RhTaO$_{4}$ (space group I4$_{1}$md) by r2SCAN meta-GGA (remark: signs depend on the cell's orientation) -> electronic term of the EO tensor element r$_{13}$ 2.69 pm/V, electronic term of the EO tensor element r$_{51}$ 2.54 pm/V, electronic term of the EO tensor element r$_{33}$ 2.19 pm/V
LaTiSbO$_{6}$ (space group P312) by r2SCAN meta-GGA (remark: signs depend on the cell's orientation) -> electronic term of the EO tensor element r$_{22}$ -0.29 pm/V, electronic term of the EO tensor element r$_{41}$ 0.00 pm/V
Y$_{2}$AgAuO$_{4}$ (space group P$\bar{6}$m2) by r2SCAN meta-GGA (remark: signs depend on the cell's orientation) -> electronic term of the EO tensor element r$_{22}$ -0.09 pm/V
zinc chloroborate boracite by r2SCAN meta-GGA (remark: signs depend on the cell's orientation) -> electronic term of the EO tensor element r$_{33}$ -0.19 pm/V, electronic term of the EO tensor element r$_{22}$ 0.34 pm/V, electronic term of the EO tensor element r$_{13}$ -0.10 pm/V, electronic term of the EO tensor element r$_{51}$ -0.11 pm/V